Simulation summary

According to r²SCAN+rVV10, the reaction O-[C4H12NSi]* + WF6 → O-WF5* + [C4H12NSi]F at a full inhibitor layer of bis(dimethylamino)dimethylsilane (bound by SiMe2(NMe2)2 + H* → SiC4H12N* + C2H7N; 2.1 per nm²), less one molecule per cell, on OH-terminated amorphous SiO2 (4.1 OH nm⁻²) (supercell area of 1.45 nm²) (remark: one patch of a glass that a learned potential made; the reference layer relaxed to a lower form; the slab has a lower form) has a Bader charge of the reacting O atom at the transition state of -1.49 e, a Bader charge of the reacting Si atom at the transition state of 3.06 e, a Bader charge of the reacting W atom at the transition state of 3.44 e and a Bader charge of the reacting F atom at the transition state of -0.77 e.

According to r²SCAN+rVV10, the reaction O-H* + MoO2Cl2 → O-MoO2Cl* + HCl at a full inhibitor layer of iodoethane (bound by EtI + H* → C2H5* + HI; 4.5 per nm²), less one molecule per cell, on amorphous Al2O3 with 7.2 OH per nm² (1.11 nm² cell) (remark: one patch of a glass that a learned potential made; the slab has a lower form) has a Bader charge of the reacting O atom at the transition state of -1.48 e, a Bader charge of the reacting H atom at the transition state of 0.50 e, a Bader charge of the reacting Mo atom at the transition state of 2.58 e and a Bader charge of the reacting Cl atom at the transition state of -0.61 e.